(101) surface of α-cristobalite SiO2 with 4.9 Q³ silanols/nm², band of the Si-O stretch of OH bonded to Si (mixed with the motion of the slab's own bonds; 2 modes per cell) at the reacting site before the step O-SiH2I* + H2O → O-SiH2(OH)* + HI (earlier: SiH2I2 binds at O-H and loses I as HI), cell area 1.6 nm² | r2SCAN+rVV10 (remark: such values missed their lab check in r2SCAN+rVV10) | intensity-weighted centroid of the harmonic frequencies 947 cm⁻¹ | harmonic wavenumber ν̃ of the deuterated analogue (D instead of H) 924 cm⁻¹